[r2SCAN meta-GGA] orthorhombic SmPtAl(101) surface [Pnma]: work function Φ = 2.9 eV
[r2SCAN meta-GGA] tetragonal AgInSiSe₄ [I4̄]: formation energy = -0.5 eV/atom
[r²SCAN+rVV10] cubic BAs(210) surface (remark: may be polar): surface formation energy = 2.0 J/m^2
[derived from a search for surface states (r²SCAN)] Mg6CdO7 [R-3m]: surface-to-bulk band gap ratio (semilocal DFT) = 87 %
[optB86b-vdW] orthorhombic GaOF [Pnma]: atomic volume = 12 Å3/atom
[r2SCAN meta-GGA] orthorhombic NiRu₃IrPt₂ [Pnma]: density = 16.20 g/cm³, E_hull (compound itself excluded from the hull) = 96 meV atom⁻¹, cohesive energy = 6.00 eV/atom, DOS(EF) = 0.97 per eV per atom
[r2SCAN meta-GGA] tetragonal Ni₄Si(310) surface [I4/m], spin-paired calculation: surface formation energy = 2.3 J/m^2
[r2SCAN meta-GGA] trigonal PbHf₂Ge₉O₂₄ [P3̄1m]: atomic volume = 10 Å3/atom
[r²SCAN+rVV10] Mg3HgSe4 [Pmn21]: magnetic moment = 0.0 Bohr magnetons per atom
[r²SCAN+rVV10] KCuHfS3 [Cmcm]: shear modulus G = 32 GPa, elastic modulus (E) = 79 GPa
[r2SCAN meta-GGA] rhombohedral Ta₃Ga₂C₂ [R3̄m]: density = 11.99 g/cm³, E_hull (compound itself excluded from the hull) = 65 meV atom⁻¹, cohesive energy = 6.88 eV/atom, DOS(EF) = 0.33 per eV per atom
[r2SCAN meta-GGA] cubic MgZrF₆ [Fm3̄m]: density = 3.00 g/cm³, E_hull (compound itself excluded from the hull) = -3 meV atom⁻¹, cohesive energy = 5.55 eV/atom
[PBEsol, at the ground state's structure] KGdO2 [R-3m]: estimated energy of the trivalent cerium 5d state below the bottom of the conduction band = 0.38 eV
[r2SCAN meta-GGA] orthorhombic HfZr₂CN₂(001) surface [Immm]: work function Φ = 2.4 eV
[r2SCAN meta-GGA] rhombohedral Fe₃Co₂Al₃(112̄0) surface [R3m] (remark: on (11−20), O next to Fe, H to Co and Fe): dissociation barrier of adsorbed H₂O (r2SCAN) = 0.59 eV, dissociative adsorption barrier of gas-phase H₂O (r2SCAN) = 0.04 eV, r2SCAN transition-state energy for H₂O dissociation = 0.04 eV
[r2SCAN meta-GGA] orthorhombic Ni₃Ga₂Si₄(031) surface [Immm], spin-paired calculation: work function Φ = 4.8 eV
[r²SCAN with the RPA's correction] CuAu2 [I4/mmm]: RPA-corrected average energy of a set of vacancies = 1.02 eV
[TDDFT on the F centre (PBE0, in an embedded cluster)] Rb2MgBr4 [I4/mmm]: mean F-center absorption energy (TDDFT) = 2.42 eV, TD-DFT energy of the lowest component of the F-centre absorption band = 2.06 eV, F-band splitting from TDDFT = 0.53 eV
[r²SCAN+rVV10] Cs7AsTe2 [P63/mmc]: magnetic moment = 0.0 Bohr magnetons per atom
[r²SCAN+rVV10] tetragonal Mn₄VS₅ [I4/m]: shear modulus G = 51 GPa, elastic modulus (E) = 128 GPa
[r²SCAN+rVV10] orthorhombic CdTe [Pnnm]: mean surface energy of the equilibrium morphology = 0.34 J/m^2, area fraction of the dominant facet family in the Wulff shape = 28 %, flatness of the equilibrium crystal shape = 1.13, elongation of the equilibrium morphology = 1.15, sphericity of the equilibrium crystal shape = 0.91, formation energy E_f of 5 nm NPs = -0.398 eV/atom
[r²SCAN+rVV10] triclinic GaV(P₂O₇)₂ [P1̄]: density = 3.19 g/cm³, E_hull (compound itself excluded from the hull) = 31 meV atom⁻¹, cohesive energy = 5.43 eV/atom
[r2SCAN meta-GGA] tetragonal Ba₃Nb₈H₂O₁₁ [I4/mmm]: magnetic moment = 0.0 Bohr magnetons per atom
[r2SCAN meta-GGA] Y2GeSi [P21/m], (21-1) surface: work function Φ = 3.6 eV
[r2SCAN meta-GGA] Y2Si3 [Cmcm]: bulk modulus B = 94 GPa
[r2SCAN meta-GGA] orthorhombic LaNi₄Si(130) surface [Cmmm], spin-paired calculation: work function Φ = 3.9 eV
[r2SCAN meta-GGA] tetragonal FeNi₂Rh(001) surface [P4/mmm]: surface formation energy = 2.5 J/m^2
[HSE06 hybrid DFT] trigonal Rb₃Al₁₁O₁₈ [P3̄m1]: calculated bandgap energy = 5.1 eV
[r2SCAN meta-GGA] Zr3SnN [Cmcm]: shear modulus G = 70 GPa, elastic modulus (E) = 180 GPa
[r2SCAN meta-GGA] cubic Sc₃ZrRh₄SbTe₃ [P4̄3m]: density = 7.64 g/cm³, E_hull (compound itself excluded from the hull) = 17 meV atom⁻¹, cohesive energy = 5.24 eV/atom
[r2SCAN meta-GGA] monoclinic GeSi₂N₄ [Pm]: calculated bandgap energy = 4.2 eV
[r2SCAN meta-GGA] monoclinic Cs₂₀Ag₂Cu₈GeNb₈MoTe₄₀ [C2]: formation energy = -0.8 eV/atom